DFT results

Q: What does DFT-r2SCAN give for Al5PdCa (P4/mmm)?
A: The elastic constant (C11) is 181 GPa, the elastic constant (C12) is 22.6 GPa, the elastic constant (C13) is 42.8 GPa, the elastic constant (C33) is 167 GPa, the elastic constant (C44) is 61.5 GPa and the elastic constant (C66) is 43.4 GPa.

Q: What does DFT-r2SCAN give for Ga3Cu2Sr (Cmcm)?
A: The elastic constant (C44) is 63.5 GPa, the elastic constant (C55) is 52.5 GPa and the elastic constant (C66) is 50.1 GPa.

Q: What does DFT-r2SCAN give for HfZr4N (C2/c)?
A: The elastic constant (C46) is -6.3 GPa.

Q: What does DFT-r2SCAN give for VBiSe2 (C2)?
A: The elastic constant (C46) is -3.5 GPa.